{"compound": "regular Si–O bond in the interfacial region of SiO2 on Si(001)", "system": "0.7 Å into the amorphous SiO2 from interface 1, total charge 0, reaction: Si-O + NH3 → Si-NH2 + H-O", "method": "r2SCAN+rVV10", "remark": "one path at one site in one model; the bonds that change differ from those named; not checked against measurements", "EIS relative to neutral site + NH3(g) [eV]": -0.66, "final-state energy on the reaction path, measured from the unreacted neutral site and isolated NH3 [eV]": 0.98}